Simulation summary

RuCu7 (Fm-3m) | DFT-r2SCAN | computed band-gap energy: 0.00 eV
TiNbMoCu (F-43m), +1% biaxial strain in the (001) plane, other dimensions held | TM | computed band-gap energy: 0.00 eV
MoCrN (P4/nmm, tetragonal) | OFR2 | computed band-gap energy: 0.00 eV
RbNa2H3 (Immm, orthorhombic), +0.75% [001] uniaxial strain | DFT (LDA) | computed band-gap energy: 2.82 eV